Simulation summary

DD-r2SCAN predicts that Mn substituting for Ti (MnTi) in rutile titanium dioxide (total magnetization (μB): 4 for q = -1, 5 for q = -2) (remark: depends on the cell's size; from an extrapolated curve; such barriers missed their lab check, and real ones can be far lower) has a classical capture barrier from the configuration-coordinate curves (electron capture at charge -1) of 0.00 eV and a Marcus capture barrier (electron capture at charge -1) of 0.00 eV. r²SCAN predicts that vanadium substituting for Hf in hafnium silicate (HfSiO4) (space group I4_1/amd, No. 141) (total magnetization (μB): 1 for q = 0, 2 for q = -1) (remark: the carrier changes its orbital on the way; from an extrapolated curve; such barriers missed their lab check, and real ones can be far lower) has a classical capture barrier from the configuration-coordinate curves (electron capture at charge 0) of 2.00 eV and a classical capture barrier from the configuration-coordinate curves (hole capture at charge -1) of 0.39 eV. DD-r2SCAN predicts that a B–P defect pair (BSi–PSi) in α-quartz silica (space group P3_221, No. 154) (total magnetic moment 1 μB for q = -1 and 0 μB for q = -2, metastable configuration at q = -2) (remark: one charge is never the lowest (negative U); the pair isn't bound at some charges; one vibration describes it poorly; such barriers missed their lab check, and real ones can be far lower) has a classical capture barrier from the configuration-coordinate curves (electron capture at charge -1) of 0.01 eV and a Marcus capture barrier (electron capture at charge -1) of 0.01 eV. HSE gives an Al–vacancy defect pair (AlGa–VGa) in IGZO (InGaZnO4) (space group P2/m, No. 10) (cation-ordered cell, M = 1 μB at charge 0, M = 0 μB at charge -1) (remark: one charge is never the lowest (negative U); the carrier changes its orbital on the way; from an extrapolated curve; such barriers missed their lab check, and real ones can be far lower) a classical capture barrier from the configuration-coordinate curves (hole capture at charge -1) of 0.03 eV. r²SCAN gives a Mg–vacancy defect pair (MgSi–VSi) in 4H-silicon carbide (both on k sites of Si, spin moment 1 μB in charge state +1 and 0 μB in charge state 0) (remark: the spin is unsure; may be a broken-symmetry spin state; the same atoms are lower as another defect; such barriers missed their lab check, and real ones can be far lower) a classical capture barrier from the configuration-coordinate curves (hole capture at charge 0) of 0.03 eV and a Marcus capture barrier (hole capture at charge 0) of 0.03 eV. HSE gives La substituting for Zr (LaZr) in monoclinic zirconia (space group P2_1/c, No. 14) (total magnetization (μB): 3 for q = +2, 2 for q = +1) (remark: the same atoms are lower as another defect; the host also self-traps holes; from an extrapolated curve; such barriers missed their lab check, and real ones can be far lower) a classical capture barrier from the configuration-coordinate curves (hole capture at charge +1) of 0.14 eV and a Marcus capture barrier (hole capture at charge +1) of 0.16 eV. DD-r2SCAN predicts that W on Hf's site next to a vacancy of O in monoclinic HfO2 (space group P21/c) (on the O site with 4 Hf neighbours at a mean 2.20 Å, net spin 2 μB at charge +2 and 1 μB at charge +1, in a metastable form at charge +2) (remark: such barriers missed their lab check, and real ones can be far lower) has a classical capture barrier from the configuration-coordinate curves (electron capture at charge +2) of 0.92 eV and a Marcus capture barrier (electron capture at charge +2) of 0.79 eV. HISS gives Cl substituting for P (ClP) in zincblende gallium phosphide (total magnetization (μB): 0 for q = +2, 1 for q = +1) (remark: one charge is never the lowest (negative U); such barriers missed their lab check, and real ones can be far lower) a classical capture barrier from the configuration-coordinate curves (electron capture at charge +2) of 2.10 eV and a Marcus capture barrier (electron capture at charge +2) of 1.43 eV. HISS gives Re on Al's site in wurtzite AlN (space group P63mc) (net spin 4 μB at charge 0 and 5 μB at charge -1, in a metastable form at charge 0) (remark: such barriers missed their lab check, and real ones can be far lower) a classical capture barrier from the configuration-coordinate curves (electron capture at charge 0) of 0.37 eV and a Marcus capture barrier (electron capture at charge 0) of 0.39 eV. DD-r2SCAN gives Ag substituting for Mg (AgMg) in periclase (magnesium oxide) (total magnetization (μB): 1 for q = 0, 0 for q = -1) (remark: such barriers missed their lab check, and real ones can be far lower) a classical capture barrier from the configuration-coordinate curves (electron capture at charge 0) of 1.98 eV, a Marcus capture barrier (electron capture at charge 0) of 2.31 eV and a Marcus capture barrier (hole capture at charge -1) of 0.91 eV. HSE predicts that Bi substituting for Zn (BiZn) in wurtzite zinc oxide (space group P6_3mc, No. 186) (total magnetization (μB): 0 for q = +3, 1 for q = +2) (remark: one vibration describes it poorly; such barriers missed their lab check, and real ones can be far lower) has a classical capture barrier from the configuration-coordinate curves (electron capture at charge +3) of 0.99 eV, a Marcus capture barrier (electron capture at charge +3) of 0.42 eV, a classical capture barrier from the configuration-coordinate curves (hole capture at charge +2) of 0.33 eV and a Marcus capture barrier (hole capture at charge +2) of 0.21 eV. HSE gives Bi substituting for Sn (BiSn) in tetragonal rutile tin dioxide (total magnetization (μB): 0 for q = +1, 1 for q = 0) (remark: such barriers missed their lab check, and real ones can be far lower) a classical capture barrier from the configuration-coordinate curves (hole capture at charge 0) of 0.57 eV. HISS gives B on Si's site next to Ga on Si's site in diamond cubic Si (space group Fd-3m) (net spin 0 μB at charge 0 and 1 μB at charge -1) (remark: the spin is unsure; from an extrapolated curve; such barriers missed their lab check, and real ones can be far lower) a classical capture barrier from the configuration-coordinate curves (hole capture at charge -1) of 0.02 eV. DD-r2SCAN predicts that Cl substituting for Se (ClSe) in 2H-tungsten diselenide (total magnetization (μB): 0 for q = +1, 1 for q = 0) (remark: such barriers missed their lab check, and real ones can be far lower) has a classical capture barrier from the configuration-coordinate curves (hole capture at charge 0) of 0.89 eV. HSE gives N on O's site in hexagonal La2O3 (space group P-3m1) (net spin 0 μB at charge +7 and 1 μB at charge +6, in a metastable form at charge +6) (remark: it has rearranged away from the named sites; one charge is never the lowest (negative U); an unsure charge correction; the carrier changes its orbital on the way; from an extrapolated curve; such barriers missed their lab check, and real ones can be far lower) a classical capture barrier from the configuration-coordinate curves (electron capture at charge +7) of 0.03 eV. HISS predicts that a C–vacancy defect pair (CAl–VO) in α-alumina (space group R-3c, No. 167) (total magnetization (μB): 2 for q = -1, 1 for q = -2) (remark: the same atoms are lower as another defect; it has rearranged away from the named sites; such barriers missed their lab check, and real ones can be far lower) has a classical capture barrier from the configuration-coordinate curves (electron capture at charge -1) of 0.70 eV, a Marcus capture barrier (electron capture at charge -1) of 0.66 eV, a classical capture barrier from the configuration-coordinate curves (hole capture at charge -2) of 1.87 eV and a Marcus capture barrier (hole capture at charge -2) of 1.53 eV. HSE gives B on Si's site next to C on Si's site in beta-Si3N4 (space group P63/m) (net spin 0 μB at charge -1 and 1 μB at charge -2) (remark: the pair isn't bound at some charges; from an extrapolated curve; such barriers missed their lab check, and real ones can be far lower) a classical capture barrier from the configuration-coordinate curves (electron capture at charge -1) of 0.17 eV and a Marcus capture barrier (electron capture at charge -1) of 0.02 eV. HSE predicts that Os on Ga's site in zinc-blende GaAs (space group F-43m) (net spin 1 μB at charge 0 and 2 μB at charge -1) (remark: the spin is unsure; such barriers missed their lab check, and real ones can be far lower) has a classical capture barrier from the configuration-coordinate curves (electron capture at charge 0) of 0.00 eV, a Marcus capture barrier (electron capture at charge 0) of 0.00 eV and a Marcus capture barrier (hole capture at charge -1) of 1.88 eV. HISS gives Au on Ga's site in beta-Ga2O3 (space group C2/m) (on the Ga site with 6 O neighbours at a mean 2.00 Å, net spin 0 μB at charge 0 and 1 μB at charge -1) (remark: the host also self-traps holes; from an extrapolated curve; such barriers missed their lab check, and real ones can be far lower) a classical capture barrier from the configuration-coordinate curves (hole capture at charge -1) of 1.17 eV. r²SCAN predicts that C substituting for O (CO) in bixbyite indium oxide (space group Ia-3, No. 206) (total magnetization (μB): 0 for q = +6, 1 for q = +5) (remark: it has rearranged away from the named sites; one charge is never the lowest (negative U); an unsure charge correction; the host also self-traps holes; such barriers missed their lab check, and real ones can be far lower) has a classical capture barrier from the configuration-coordinate curves (hole capture at charge +5) of 0.00 eV. HISS predicts that a vacancy of Hf in HfZrO4 (space group Pc) (net spin 0 μB at charge 0 and 1 μB at charge -1) (remark: the same atoms are lower as another defect; a lower electronic state was found; the carrier changes its orbital on the way; one vibration describes it poorly; from an extrapolated curve; such barriers missed their lab check, and real ones can be far lower) has a classical capture barrier from the configuration-coordinate curves (electron capture at charge 0) of 0.04 eV. HSE gives a H interstitial (H_i) in zircon-type ZrSiO4 (total magnetization (μB): 0 for q = +1, 1 for q = 0) (remark: one charge is never the lowest (negative U); from an extrapolated curve; such barriers missed their lab check, and real ones can be far lower) a classical capture barrier from the configuration-coordinate curves (electron capture at charge +1) of 0.01 eV and a Marcus capture barrier (electron capture at charge +1) of 0.01 eV. HSE predicts that a B–Be defect pair (BGa–BeGa) in wurtzite gallium nitride (space group P6_3mc, No. 186) (total magnetization (μB): 1 for q = 0, 0 for q = -1) (remark: the pair isn't bound at some charges; the carrier changes its orbital on the way; such barriers missed their lab check, and real ones can be far lower) has a classical capture barrier from the configuration-coordinate curves (electron capture at charge 0) of 0.81 eV. HSE gives Ag substituting for Zn (AgZn) in zincblende zinc selenide (space group F-43m, No. 216) (total magnetization (μB): 1 for q = 0, 0 for q = -1) (remark: from an extrapolated curve; such barriers missed their lab check, and real ones can be far lower) a classical capture barrier from the configuration-coordinate curves (hole capture at charge -1) of 0.12 eV.